First-principles data

HSE06+D3 gives monoclinic ScSnSbS₅ (space group P2₁/m) a formation energy per atom of -0.96 eV per atom.
r2SCAN+rVV10 gives trigonal Y₂TaS₅ (space group P3̄) a formation energy per atom of -1.91 eV per atom.
r²SCAN predicts that orthorhombic BaAuGaSe₃ (space group Pccn) has a formation energy per atom of -1.14 eV per atom.
r²SCAN predicts that monoclinic Zr₂IrSn (space group P2₁/m) has a formation energy per atom of -0.76 eV per atom.
r2SCAN+rVV10 gives GeSiSe4 (space group P21/c) a formation energy per atom of -0.40 eV per atom.
r²SCAN predicts that orthorhombic Na₂MgMoO₄ (space group Pmn2₁) has a formation energy per atom of -2.10 eV per atom.
r2SCAN+rVV10 predicts that triclinic Fe₂(S₂)(SO₄)₂·22H₂O (space group P1̄) has a formation energy per atom of -1.09 eV per atom.
r²SCAN predicts that orthorhombic In₄AlN₅ (space group Cmc2₁) has a formation energy per atom of -0.39 eV per atom.
r²SCAN gives monoclinic FeZnGa (space group C2/m) a formation energy per atom of 0.06 eV per atom.
r2SCAN+rVV10 gives tetragonal In₃AlBi₄ (space group P4̄2m) a formation energy per atom of 0.02 eV per atom.
r2SCAN+D4 gives trigonal PoTe₂ (space group P3̄m1) a formation energy per atom of -0.02 eV per atom.
r2SCAN+rVV10 predicts that Hf2WO7 (space group P21/c) (no spin) has a formation energy per atom of -3.21 eV per atom.